First-principles data

## dissociative electron attachment to gas-phase ZnF(OH) yielding Zn(OH)⁻ + F
B2GP-PLYP-D3(BJ)//ωB97X-D3(BJ) results
remark: not checked against measurements
thermochemical threshold at 0 K: 3.71 eV

## the gas-phase dissociative electron attachment e⁻ + Mo(allyl)3 → Mo(allyl)2 + allyl⁻
r2SCAN-D4//ωB97X-D3(BJ) results
remark: not checked against measurements; a ground state's spin is unsure
thermochemical threshold at 0 K: 2.11 eV